Computed values

Compound & Space group & Theory & Result \\
\hline
NiAuZn & Cm & r2SCAN & elastic stiffness constant C$_{11}$ 219 GPa; elastic stiffness constant C$_{12}$ 137 GPa; elastic stiffness constant C$_{13}$ 113 GPa; elastic stiffness constant C$_{22}$ 210 GPa; elastic stiffness constant C$_{23}$ 143 GPa; elastic stiffness constant C$_{33}$ 207 GPa \\
Cs$_2$K$_3$TlF$_6$ & C2/m & HSE06 & calculated E$_g$^dir 5.39 eV; calculated band gap including spin-orbit coupling 5.10 eV; calculated smallest same-k valence-to-conduction gap with SOC 5.10 eV \\